DFT results

PET-OMAD-S+D3(BJ) (machine-learned potential) predicts that ordered CdS₀.₂₅Se₀.₅Te₀.₂₅ in P4̄m2 has a lowest Γ-point phonon frequency excluding acoustic modes (imaginary reported as negative) of 27.44 1/cm.
PET-OMAD-S+D3(BJ) (machine-learned potential) gives rhombohedral S in R3̄ a lowest Γ-point phonon frequency excluding acoustic modes (imaginary reported as negative) of 109.6 1/cm.
GFN1-xTB (tight binding) predicts that ordered Sn₀.₅Ge₂.₅C in Pmm2 has a lowest Γ-point phonon frequency excluding acoustic modes (imaginary reported as negative) of 27.71 1/cm.
MACE-MPA-0 (machine-learned potential) gives La₂Pt₃Zn₃ in Amm2 a lowest Γ-point phonon frequency excluding acoustic modes (imaginary reported as negative) of 44.47 1/cm.
DFT-PBEsol predicts that ordered ZnS₀.₅Se₀.₅ in Cm has a lowest Γ-point phonon frequency excluding acoustic modes (imaginary reported as negative) of 56.63 1/cm, a mean high-frequency relative permittivity of 6.608 and a n_∞ (orientational average) of 2.571.
PET-MAD-S 1.6 (machine-learned potential) predicts that Ag2CdSiS2Se2 in C2 has a lowest Γ-point phonon frequency excluding acoustic modes (imaginary reported as negative) of 28.01 1/cm.
DFT-PBEsol gives Y₃O₂ in R3̄m a lowest Γ-point phonon frequency excluding acoustic modes (imaginary reported as negative) of 82.23 1/cm.
DFT-PBEsol predicts that Ag2CdSTe in P3m1 has a lowest Γ-point phonon frequency excluding acoustic modes (imaginary reported as negative) of 35.49 1/cm.